{"formula": "GaN", "case": "N_Ga center, charge -2, spin 1, about C1 symmetry, nucleus: Ga with 4 N at 1.91 to 1.93 Å, 1.91 Å from the atom with the most spin", "xc": "DD-PBE0 on HSE06 geometries", "remark": "the state is in doubt; the ground state is unsure", "⁶⁹Ga quadrupole coupling constant [MHz]": 26.4, "Voronoi atomic spin population ρ [electrons]": 0.056}
{"formula": "monoclinic Ga₂O₃", "case": "Bi_Ga center, charge +1, spin 1/2, on the Ga site with 6 O at a mean 2.00 Å, about Cs symmetry, nucleus: Ga with 6 O at 1.91 to 2.12 Å, 3.16 Å from the atom with the most spin, mean of 2 alike", "xc": "PBEsol on HSE06 geometries", "⁶⁹Ga quadrupole coupling constant [MHz]": 4.52, "Voronoi atomic spin population ρ [electrons]": 0.001}
{"formula": "MgO", "sg": "Fm-3m", "case": "Ga on Mg's site next to a vacancy of Mg, charge 0, spin 1/2, about Cs symmetry, nucleus: Ga with 6 O at 1.95 to 2.13 Å, part of the defect, 4.6 Å from the atom with the most spin", "xc": "PBEsol on HSE06 geometries", "remark": "HSE06, which gave the structure, may spread the hole too far", "⁶⁹Ga quadrupole coupling constant [MHz]": -8.34, "Voronoi atomic spin population ρ [electrons]": 0.000}
{"formula": "alpha-quartz SiO2", "sg": "P3221", "case": "Ga on Si's site next to interstitial Cu, charge -1, spin 1/2, about C1 symmetry, nucleus: Ga with 4 O at 1.77 to 1.85 Å, part of the defect, 2.82 Å from the atom with the most spin", "xc": "DD-PBE0 on HSE06 geometries", "remark": "this charge is never the stable one", "⁶⁹Ga quadrupole coupling constant [MHz]": 26.8, "Voronoi atomic spin population ρ [electrons]": 0.001}